| formula | system | method | remark | energy relative to the average O site (charge +1) [eV] |
|---|---|---|---|---|
| interstitial H in amorphous InGaZnO4 | mean over O sites bonded to 1 In + 1 Ga + 2 Zn | r²SCAN | a learned potential made the glass; not checked against measurements | 0.09 |